Calculated properties

Nb2O5 [Pmmn]; DFT-PBE; relative total energy (I4/mmm phase taken as zero): -102.8 meV/atom
beta-Ge3N4 [P63/m], started as P63; DFT-HSE06; calculated band gap: 3.37 eV
CrGaS2Br2, sheet; DFT-PBEsol (remark: doubtful); electron affinity χ: 5.41 eV
Ge5Si [P3m1]; r2SCAN+SOC; calculated minimum direct band gap: 0.597 eV
VWTiC2 [R3m]; DFT-r2SCAN; mean atomic volume: 11.1 Å^3/atom
TaPb2ScO6 [Amm2]; WC (remark: doubtful: it includes the strain energy of another functional's geometry); ΔE_f: -2.41 eV/atom
MgGeBr5Cl, sheet; DFT-PBEsol; calculated minimum direct band gap: 1.743 eV
AlGa3PAs3 [R3m], under biaxial strain of -1% in the (0001) plane; PBE+D4; directionally averaged hole effective mass (harmonic mean): 0.148 mₑ